Mo5Ta3 (#71); r2SCAN meta-GGA; calculated density 12.95 g cm⁻³; decomposition energy (negative if stable) 4 meV atom⁻¹; atomisation energy per atom 6.69 eV atom⁻¹; total density of states (TDOS) at E_F 0.45 per eV per atom
MgZn4Te5 (I-4); r2SCAN+rVV10; calculated density 5.27 g cm⁻³; decomposition energy (negative if stable) 10 meV atom⁻¹; atomisation energy per atom 2.73 eV atom⁻¹
face-centered cubic Zn; r2SCAN meta-GGA; calculated density 7.57 g cm⁻³; decomposition energy (negative if stable) 31 meV atom⁻¹; atomisation energy per atom 1.43 eV atom⁻¹; total density of states (TDOS) at E_F 0.29 per eV per atom [lab value: Zn (P63/mmc): cohesive energy = 131 kJ/mol; Zn (distorted hcp, P63/mmc): density = 7.14 g/cm³ (298 K)]
Os2TaTi (#225); r2SCAN meta-GGA; calculated density 16.54 g cm⁻³; decomposition energy (negative if stable) 33 meV atom⁻¹; atomisation energy per atom 7.79 eV atom⁻¹; total density of states (TDOS) at E_F 0.72 per eV per atom
Fe5B2 (#65); r2SCAN meta-GGA; calculated density 7.36 g cm⁻³; decomposition energy (negative if stable) 22 meV atom⁻¹; atomisation energy per atom 5.28 eV atom⁻¹; total density of states (TDOS) at E_F 0.35 per eV per atom
Ti2CaO5 (#59); r2SCAN+rVV10; calculated density 3.58 g cm⁻³; decomposition energy (negative if stable) 36 meV atom⁻¹; atomisation energy per atom 6.71 eV atom⁻¹
Cu2MgSiO5 (C2/m); r2SCAN+U; calculated density 4.22 g cm⁻³; decomposition energy (negative if stable) 26 meV atom⁻¹
Tl2Te3 (#9); r2SCAN meta-GGA; calculated density 7.18 g cm⁻³; decomposition energy (negative if stable) 32 meV atom⁻¹; atomisation energy per atom 2.40 eV atom⁻¹ [lab value: density = 7.988 g/cm³ (monoclinic, X-ray density, X-ray diffraction)]
GaMgAgTe3 (#20); r2SCAN+rVV10; calculated density 5.19 g cm⁻³; decomposition energy (negative if stable) 15 meV atom⁻¹; atomisation energy per atom 3.12 eV atom⁻¹
Zr12Li2O25 (#1); HSE06 hybrid DFT; calculated density 4.18 g cm⁻³; decomposition energy (negative if stable) 96 meV atom⁻¹
Fe2DySi2 (#139); r2SCAN meta-GGA; calculated density 7.07 g cm⁻³; decomposition energy (negative if stable) -61 meV atom⁻¹; total density of states (TDOS) at E_F 0.27 per eV per atom
γ-CsPbI3 (Pnma); r2SCAN+rVV10; calculated density 5.13 g cm⁻³; decomposition energy (negative if stable) 26 meV atom⁻¹; atomisation energy per atom 2.82 eV atom⁻¹
In3Te (#74); r2SCAN+rVV10; calculated density 6.90 g cm⁻³; decomposition energy (negative if stable) 54 meV atom⁻¹; atomisation energy per atom 2.78 eV atom⁻¹; total density of states (TDOS) at E_F 0.36 per eV per atom
WCu2O5 (#12); r2SCAN+U; calculated density 6.02 g cm⁻³; decomposition energy (negative if stable) 66 meV atom⁻¹
ordered Ga0.125Al0.875N (#8); r2SCAN meta-GGA; calculated density 3.65 g cm⁻³; decomposition energy (negative if stable) 3 meV atom⁻¹; atomisation energy per atom 5.65 eV atom⁻¹
ZrSc2N3 (#139); r2SCAN meta-GGA; calculated density 5.33 g cm⁻³; decomposition energy (negative if stable) 2 meV atom⁻¹; atomisation energy per atom 6.83 eV atom⁻¹; total density of states (TDOS) at E_F 0.18 per eV per atom